Computed values

Compound; Symmetry; System; Theory; Result
GeSb2Se4; -; 2D slab, uniaxial strain of -1% in the sheet plane, transverse to the shortest primitive vector; DFT (LDA); "energy relative to the unstrained cell 0.589 meV/atom; uniaxial stress, positive in tension -1.024 N/m"
VSnS4; P3m1, no. 156; biaxially strained by -0.75% in the (0001) plane; MACE-MPA-0+D3(BJ) (machine-learned potential); "energy relative to the unstrained cell 1.100 meV/atom; mean in-plane stress, positive in tension -1.227 GPa"
ordered MoSe1.75Te0.25; Pm, no. 6; biaxially strained by +4.5% in the (001) plane; SevenNet-0+D3(BJ) (machine-learned potential); "energy relative to the unstrained cell 47.82 meV/atom; mean in-plane stress, positive in tension 7.838 GPa"
rock-salt lanthanum arsenide; -; uniaxially strained by +1% along [110]; MACE-MPA-0 (machine-learned potential); "energy relative to the unstrained cell 0.864 meV/atom; uniaxial stress, positive in tension 0.932 GPa"
ordered Ge0.2Si0.8; R3m, no. 160; uniaxially strained by -1.5% along [11-20]; Tersoff (force field); "energy relative to the unstrained cell 2.039 meV/atom; uniaxial stress, positive in tension -2.100 GPa"
Janus SnSSe; P3m1, no. 156; biaxially strained by +1.5% in the (0001) plane; PBE+D3(BJ); "energy relative to the unstrained cell 4.103 meV/atom; mean in-plane stress, positive in tension 1.787 GPa"
high quartz (silica); -; biaxially strained by +1.2% in the (0001) plane; DFT-PBEsol; "energy relative to the unstrained cell 1.730 meV/atom; mean in-plane stress, positive in tension 1.694 GPa"
Ge5Si11; Pm; -2% biaxial strain in the (010) plane; DFT-r2SCAN; "energy relative to the unstrained cell 11.46 meV/atom; mean in-plane stress, positive in tension -4.457 GPa"
ZnTlGaO4; R3m; +2% uniaxial strain along [11-20]; DFT-PBE; "energy relative to the unstrained cell 1.735 meV/atom; uniaxial stress, positive in tension 2.154 GPa"
ordered Si0.125Ge0.875; P-43m, no. 215; biaxially strained by +0.8% in the (111) plane; DFT-PBEsol; "energy relative to the unstrained cell 1.457 meV/atom; mean in-plane stress, positive in tension 1.344 GPa"
TiMoN; Imma, no. 74; +1% axial strain along [010] at fixed cross-section; PET-OMAD-S (machine-learned potential); "energy relative to the unstrained cell 1.457 meV/atom; uniaxial stress, positive in tension 3.885 GPa"
alpha-silicon nitride; P31c, no. 159; applied [1-100]–[0001] shear of +4.5%; PET-OMat-S (machine-learned potential); "energy relative to the unstrained cell 8.354 meV/atom; shear stress 5.698 GPa"
MgS; P63mc; -1.2% biaxial strain in the (0001) plane; DFT (LDA); "energy relative to the unstrained cell 2.055 meV/atom; mean in-plane stress, positive in tension -1.233 GPa"
GeSi2O6; C2; +3% biaxial strain in the (001) plane; SevenNet-l3i5 (machine-learned potential); "energy relative to the unstrained cell 5.439 meV/atom; mean in-plane stress, positive in tension 2.045 GPa"
BaSrNiAsO6; F-43m, no. 216; uniaxially strained by +1% along [001]; DFT-PBEsol; "energy relative to the unstrained cell 0.621 meV/atom; uniaxial stress, positive in tension 1.821 GPa"
GaAlO3; Cm, no. 8; biaxially strained by +0.75% in the (001) plane; PET-OMat-S (machine-learned potential); "energy relative to the unstrained cell 1.352 meV/atom; mean in-plane stress, positive in tension 2.751 GPa"